First-principles data

formula	case	functional	remark	energy of substitutional S above the most favourable S configuration there [eV]	energy of the S_Rh–V_Rh pair relative to the most stable S state there [eV]
S diffusion along the coincidence interface of Rh(111) with N-terminated TiN(111)	matched at 16:13 surface cells, rotated by 13.9°, TiN strained by -0.4% and -0.4%	r²SCAN	this method missed its lab check; an idealized interface	0.00	0.09